{"formula": "Y:ZrO2 (polar Pca2_1, 12.5% cation substitution, dopants clustered on adjacent sites, compensating vacancies on 3.12% of O sites)", "case": "fully relaxed Zr28Y4O62 supercell", "xc": "PBEsol", "remark": "the polar phase is strongly distorted", "mean static permittivity (at fixed strain)": 29.3, "mean optical permittivity": 5.31, "static permittivity along the long axis a (at fixed strain)": 24.1, "static permittivity along b (at fixed strain)": 29.3, "static permittivity along the polar axis c (at fixed strain)": 34.4}
{"formula": "Pca21 Sr:ZrO2 (6.25% Sr on the cation sublattice, 3.12% compensating V_O on the O sublattice, dopants filling adjacent (001) cation planes in sequence)", "case": "fully relaxed Zr30Sr2O62 supercell", "xc": "r2SCAN", "mean static permittivity (at fixed strain)": 28.0, "static permittivity along the long axis a (at fixed strain)": 23.5, "static permittivity along b (at fixed strain)": 28.2, "static permittivity along the polar axis c (at fixed strain)": 32.5}